When an ordered monolayer of the phosphonic acid C8H19O3P (R-PO(OH)2 → RPO3* + H2, R = octyl) on bare Al(111) (4.15 molecules per nm², 2 per cell) is calculated with BEEF-vdW on rev-vdW-DF2 geometries (remark: not checked against measurements; a thicker slab binds a little more weakly), the monolayer formation energy per molecule from the uncoated substrate and the vapor (negative values favorable) is -3.50 eV. When an ordered monolayer of the alcohol C12H26O (R-OH → RO* + H*, R = dodecyl, H* on a surface anion) on bare RuO2(110) (3.4 molecules per nm², 2 per cell) is calculated with BEEF-vdW on rev-vdW-DF2 geometries (remark: not checked against measurements; r2SCAN+rVV10's magnetism here may be an artefact; without spin, though the layer may be magnetic), the monolayer formation energy per molecule from the uncoated substrate and the vapor (negative values favorable) is -1.97 eV. We ran BEEF-vdW on rev-vdW-DF2 geometries on an ordered monolayer of the alcohol C18H38O (R-OH → RO* + ½ H2, R = octadecyl) on bare Ir(111) (4.49 molecules per nm², 2 per cell) (remark: not checked against measurements; a thicker slab probably binds a little more strongly) and found that its monolayer formation energy per molecule from the uncoated substrate and the vapor (negative values favorable) is -0.80 eV. We ran BEEF-vdW on rev-vdW-DF2 geometries on an ordered monolayer of the sulfonic acid C12H26O3S (R-SO3H → RSO3* + ½ H2, R = dodecyl) on bare Ni(111) surface (molecular coverage 3.21 nm⁻², 1 per periodic cell) (remark: not checked against measurements) and found that its monolayer formation energy per molecule from the uncoated substrate and the vapor (negative values favorable) is -1.41 eV and its substrate work function before coating is 5.28 eV. We ran rev-vdW-DF2 on an ordered monolayer of the phosphonic acid C7H9O3P (R-PO(OH)2 → RPO3H* + ½ H2, R = benzyl) on bare (100)-oriented TiN surface (molecular coverage 3.74 nm⁻², 1 per periodic cell) (remark: not checked against measurements) and found that its monolayer formation energy per molecule from the uncoated substrate and the vapor (negative values favorable) is -3.46 eV, its area-normalized reaction energy with respect to the uncoated substrate and the vapor (negative values favorable) is -12.9 eV/nm² and its substrate work function before coating is 3.20 eV. We ran rev-vdW-DF2 on an ordered monolayer of the thiol C11H25NS (R-SH → RS* + H*, R = 11-aminoundecyl, H* on a surface anion) on bare m-ZrO<sub>2</sub>(-111) surface (molecular coverage 4.51 nm⁻², 2 per periodic cell) (remark: not checked against measurements; protons moved, so the layer isn't quite the equation's product) and found that its monolayer formation energy per molecule from the uncoated substrate and the vapor (negative values favorable) is -2.06 eV and its area-normalized reaction energy with respect to the uncoated substrate and the vapor (negative values favorable) is -9.3 eV/nm². We ran optB88-vdW on rev-vdW-DF2 geometries on an ordered monolayer of the alcohol C10H5F17O (R-OH → RO* + H*, R = 1H,1H,2H,2H-perfluorodecyl, H* on a surface anion) on bare rutile GeO<sub>2</sub>(110) (molecular coverage 2.24 nm⁻², 2 per periodic cell) (remark: not checked against measurements; sensitive to the slab's thickness) and found that its monolayer formation energy per molecule from the uncoated substrate and the vapor (negative values favorable) is -2.56 eV. We ran rev-vdW-DF2 on an ordered monolayer of the thiol C11H25NS (R-SH → RS* + H*, R = 11-aminoundecyl, H* on a surface anion) on bare rutile TiO<sub>2</sub>(110) (molecular coverage 2.61 nm⁻², 1 per periodic cell) (remark: not checked against measurements; sensitive to the slab's thickness) and found that its monolayer formation energy per molecule from the uncoated substrate and the vapor (negative values favorable) is -1.80 eV and its area-normalized reaction energy with respect to the uncoated substrate and the vapor (negative values favorable) is -4.7 eV/nm². When an ordered monolayer of the phosphonic acid C18H39O3P (R-PO(OH)2 → RPO3H* + ½ H2, R = octadecyl) on bare (110)-oriented RuAl surface (molecular coverage 3.19 nm⁻², 2 per periodic cell) is calculated with BEEF-vdW on rev-vdW-DF2 geometries (remark: not checked against measurements; r2SCAN+rVV10's magnetism here may be an artefact), the monolayer formation energy per molecule from the uncoated substrate and the vapor (negative values favorable) is -2.66 eV and the substrate work function before coating is 4.91 eV. We ran r²SCAN+rVV10 on rev-vdW-DF2 geometries on an ordered monolayer of the phosphonic acid C12H11O3P (R-PO(OH)2 → RPO3H* + ½ H2, R = biphenyl-4-yl) on bare Au(111) surface (molecular coverage 3.43 nm⁻², 1 per periodic cell) (remark: not checked against measurements; without the herringbone reconstruction) and found that its monolayer formation energy per molecule from the uncoated substrate and the vapor (negative values favorable) is -1.10 eV and its substrate work function before coating is 5.26 eV. We ran BEEF-vdW on rev-vdW-DF2 geometries on an ordered monolayer of the thiol C2H6S (R-SH → RS* + H*, R = ethyl, H* on a surface anion) on bare GaN(10-10) (4.06 molecules per nm², 2 per cell) (remark: not checked against measurements) and found that its monolayer formation energy per molecule from the uncoated substrate and the vapor (negative values favorable) is -2.53 eV. We ran rev-vdW-DF2 on an ordered monolayer of the aminosilane C15H36N2Si (O-H* + R-SiMe2(NMe2) → O-SiMe2R* + HNMe2, R = 11-aminoundecyl) on α-quartz SiO<sub>2</sub>(0001) surface with a geminal silanol density of 9.7 nm⁻² (molecular coverage 3.25 nm⁻², 2 per periodic cell) (remark: not checked against measurements) and found that its monolayer formation energy per molecule from the uncoated substrate and the vapor (negative values favorable) is -0.92 eV and its area-normalized reaction energy with respect to the uncoated substrate and the vapor (negative values favorable) is -3.0 eV/nm². We ran rev-vdW-DF2 on an ordered monolayer of the phosphonic acid C18H39O3P (R-PO(OH)2 → RPO3H* + ½ H2, R = octadecyl) on bare WC(0001), ending in W (4.55 molecules per nm², 1 per cell) (remark: not checked against measurements) and found that its monolayer formation energy per molecule from the uncoated substrate and the vapor (negative values favorable) is -4.38 eV, its area-normalized reaction energy with respect to the uncoated substrate and the vapor (negative values favorable) is -20.0 eV/nm² and its substrate work function before coating is 5.14 eV. We ran rev-vdW-DF2 on an ordered monolayer of the thiol C4H10S (R-SH → RS* + H*, R = butyl, H* on a surface anion) on β-Ga<sub>2</sub>O<sub>3</sub>, clean (010) surface (molecular coverage 4.37 nm⁻², 3 per periodic cell) (remark: not checked against measurements; the uncoated surface has a lower, rebuilt form) and found that its monolayer formation energy per molecule from the uncoated substrate and the vapor (negative values favorable) is -2.19 eV and its area-normalized reaction energy with respect to the uncoated substrate and the vapor (negative values favorable) is -9.6 eV/nm². When an ordered monolayer of the phosphonic acid C10H6F17O3P (R-PO(OH)2 → RPO3H* + H*, R = 1H,1H,2H,2H-perfluorodecyl, H* on a surface anion) on bare tetragonal SrTiO3(001), SrO-ended (molecular coverage 3.3 nm⁻², 1 per periodic cell) is calculated with BEEF-vdW on rev-vdW-DF2 geometries (remark: not checked against measurements; protons moved, so the layer isn't quite the equation's product; includes a rearrangement of the surface), the monolayer formation energy per molecule from the uncoated substrate and the vapor (negative values favorable) is -3.84 eV. When an ordered monolayer of the alkyne C12H5F17 (R-C≡CH → RCC* + ½ H2, R = 1H,1H,2H,2H-perfluorodecyl) on bare Cu(100) surface (molecular coverage 2.25 nm⁻², 1 per periodic cell) is calculated with r²SCAN+rVV10 on rev-vdW-DF2 geometries (remark: not checked against measurements), the monolayer formation energy per molecule from the uncoated substrate and the vapor (negative values favorable) is -2.23 eV and the substrate work function before coating is 4.65 eV. When an ordered monolayer of the carboxylic acid C3H6O2 (R-COOH → RCOO* + ½ H2, R = ethyl) on bare Ag(111) surface (molecular coverage 3.97 nm⁻², 2 per periodic cell) is calculated with rev-vdW-DF2 (remark: not checked against measurements), the monolayer formation energy per molecule from the uncoated substrate and the vapor (negative values favorable) is -0.39 eV, the area-normalized reaction energy with respect to the uncoated substrate and the vapor (negative values favorable) is -1.5 eV/nm² and the substrate work function before coating is 4.79 eV. When an ordered monolayer of the carboxylic acid C13H23F3O2 (R-COOH → RCOO* + H*, R = 12,12,12-trifluorododecyl, H* on a surface anion) on bare rutile SnO2(110) (3.11 molecules per nm², 2 per cell) is calculated with BEEF-vdW on rev-vdW-DF2 geometries (remark: not checked against measurements; sensitive to the slab's thickness), the monolayer formation energy per molecule from the uncoated substrate and the vapor (negative values favorable) is -2.89 eV. We ran optB88-vdW on rev-vdW-DF2 geometries on an ordered monolayer of the alcohol C10H5F17O (R-OH → RO* + H*, R = 1H,1H,2H,2H-perfluorodecyl, H* on a surface anion) on bare m-HfO<sub>2</sub>(001) surface (molecular coverage 1.9 nm⁻², 1 per periodic cell) (remark: not checked against measurements; the surface may rebuild to a lower form; the reference surface relaxed to a lower form) and found that its monolayer formation energy per molecule from the uncoated substrate and the vapor (negative values favorable) is -3.57 eV. When an ordered monolayer of the carboxylic acid C12H25NO2 (R-COOH → RCOO* + H*, R = 11-aminoundecyl, H* on a surface anion) on bare (10-10)-oriented AlN surface (molecular coverage 2.59 nm⁻², 2 per periodic cell) is calculated with BEEF-vdW on rev-vdW-DF2 geometries (remark: not checked against measurements), the monolayer formation energy per molecule from the uncoated substrate and the vapor (negative values favorable) is -5.09 eV. When an ordered monolayer of the phosphonic acid C4H11O3P (R-PO(OH)2 → RPO3H* + ½ H2, R = butyl) on bare Re(0001) surface (molecular coverage 3.81 nm⁻², 1 per periodic cell) is calculated with r²SCAN+rVV10 on rev-vdW-DF2 geometries (remark: not checked against measurements), the monolayer formation energy per molecule from the uncoated substrate and the vapor (negative values favorable) is -2.75 eV and the substrate work function before coating is 5.18 eV. When an ordered monolayer of the phosphonic acid C11H25O3P (R-PO(OH)2 → RPO3H* + ½ H2, R = undecyl) on bare (110)-oriented NiAl surface (molecular coverage 4.33 nm⁻², 1 per periodic cell) is calculated with optB88-vdW on rev-vdW-DF2 geometries (remark: not checked against measurements), the monolayer formation energy per molecule from the uncoated substrate and the vapor (negative values favorable) is -3.75 eV. We ran rev-vdW-DF2 on an ordered monolayer of the amine C12H27N (R-NH2 → RNH2*, R = dodecyl) on bare Rh(111) surface (molecular coverage 4.02 nm⁻², 1 per periodic cell) (remark: not checked against measurements) and found that its monolayer formation energy per molecule from the uncoated substrate and the vapor (negative values favorable) is -2.07 eV, its area-normalized reaction energy with respect to the uncoated substrate and the vapor (negative values favorable) is -8.3 eV/nm² and its substrate work function before coating is 5.47 eV. When an ordered monolayer of the amine C12H27N (R-NH2 → RNH2*, R = dodecyl) on bare Ta(110) surface (molecular coverage 3.72 nm⁻², 2 per periodic cell) is calculated with r²SCAN+rVV10 on rev-vdW-DF2 geometries (remark: not checked against measurements), the monolayer formation energy per molecule from the uncoated substrate and the vapor (negative values favorable) is -2.09 eV and the substrate work function before coating is 5.01 eV.